DFT results

Ta2SnTe6 (C2/m, #12) by r2SCAN+rVV10 → average distance from Ta to its 6 nearest neighbors 2.807 Å
La2TaNbO8 (Cm) by HSE06 hybrid DFT → average distance from Ta to its 6 nearest neighbors 1.985 Å, average distance from Nb to its 6 nearest neighbors 1.982 Å
Gd2TaNbO8 (P2) by DFT (PBEsol) → average distance from Ta to its 6 nearest neighbors 2.019 Å, average distance from Nb to its 6 nearest neighbors 2.022 Å
HfTaNbTe6 (Cm, #8) by r2SCAN+D3(BJ) → average distance from Ta to its 6 nearest neighbors 2.809 Å, average distance from Nb to its 6 nearest neighbors 2.825 Å
Ta2Pt3S2Se8 (C2/m, #12) by r2SCAN+D3(BJ) → average distance from Ta to its 6 nearest neighbors 2.607 Å
LuScTa2O8 (P2, #3) by r2SCAN meta-GGA → average distance from Ta to its 6 nearest neighbors 2.009 Å
Li6TaBiO8 (Fmm2, #42) by HSE06 hybrid DFT → average distance from Ta to its 6 nearest neighbors 2.023 Å